Simulation summary

Calculations on a Zn atom (bonded to 4 O; 3.50 Å from the defect) at an O vacancy (charge +2; the missing O was bonded to 2 In and 2 Zn; nearest metals Zn at 2.3 Å, Zn at 2.4 Å, In at 2.4 Å, In at 2.7 Å and Zn at 2.9 Å) in amorphous In-Zn-O with In:Zn = 1:5 with HSE06 on r2SCAN geometries (remark: such values missed their lab check; a learned potential made the glass) yield a C_Q(⁶⁷Zn) of 21.8 MHz.
Calculations on a niobium-for-aluminum substitution (Nb$_{\mathrm{Al}}$) in Al$_7$BN$_8$ (space group Cm, No. 8) (ordered compound, not a random alloy, Wyckoff site 4b, 4 × N at d$_{avg}$ = 1.90 Å) with G0W0 from r2SCAN + r2SCAN relaxation energies (remark: less sure for a partly filled d or f shell; the host's gap may be too narrow; not converged with the cell's size; not checked against measurements) yield a (+/2+) charge transition level above the VBM of 3.17 eV.